{"compound": "unsupported (110) nanosheet comprising 12 cationic layers of c-HfO2 (Fm-3m)", "system": "both faces clean, not allowed to lower its symmetry", "method": "r2SCAN+rVV10", "remark": "the same calculation in HSE06 missed its lab check; keeps its phase only while its symmetry is held; the k-mesh can miss a band edge", "IE from the bulk valence band edge (two-face mean) [eV]": 5.57}